Calculated properties

HfZn₂GeO₆ (R3) was studied in SevenNet-l3i5+D3(BJ) (machine-learned potential), where its B0 equals 198 GPa. modified-fluorite RuO₂ was studied in DFT (PBEsol), where its B0 equals 314 GPa. Experiment gives RuO2 (Pa-3) a bulk modulus of 399 GPa (cubic Pa-3). Within DFT (PBEsol), zinc-blende CuCl (F-43m) (started as R3m) is found to have a B0 of 63 GPa. As measured, CuCl (F-43m) has a bulk modulus of 39.3 GPa (sphalerite). Within DFT (PBEsol), cubic TiCaO₃ (Pm-3m) is found to have a B0 of 189 GPa. Experiment gives TiCaO3 (Pnma) a bulk modulus of 179 GPa.